Simulation summary

| formula | symmetry | functional | result |
|---|---|---|---|
| IrGa3 | Cmcm, no. 63 | r2SCAN | avg. Bader charge (Ir) -1.34 e; avg. Bader charge (Ga) 0.45 e |
| Cu(NO3)2 | P-1 | r2SCAN+U+rVV10 | avg. Bader charge (Cu) 1.34 e; avg. Bader charge (N) 0.92 e; avg. Bader charge (O) -0.53 e |
| ScTaVO6 | P42nm, no. 102 | r2SCAN+U | avg. Bader charge (Sc) 2.14 e; avg. Bader charge (Ta) 3.05 e; avg. Bader charge (V) 2.27 e; avg. Bader charge (O) -1.24 e |
| Mg4MoRh5 | P4/mmm, no. 123 | r2SCAN | avg. Bader charge (Mg) 1.58 e; avg. Bader charge (Mo) 0.80 e; avg. Bader charge (Rh) -1.43 e |
| Mg16TaAl12 | I-43m, no. 217 | r2SCAN | avg. Bader charge (Mg) 1.39 e; avg. Bader charge (Ta) -0.25 e; avg. Bader charge (Al) -1.83 e |
| V4SbTe8 | F-43m, no. 216 | r2SCAN+rVV10 | avg. Bader charge (V) 1.14 e; avg. Bader charge (Sb) 0.39 e; avg. Bader charge (Te) -0.62 e |
| V5MnFe6 | Cmmm, no. 65 | r2SCAN | avg. Bader charge (V) 0.82 e; avg. Bader charge (Mn) 0.13 e; avg. Bader charge (Fe) -0.70 e |
| Fr2NaRuF6 | Fm-3m, no. 225 | r2SCAN | avg. Bader charge (Fr) 0.94 e; avg. Bader charge (Na) 0.92 e; avg. Bader charge (Ru) 1.77 e; avg. Bader charge (F) -0.76 e |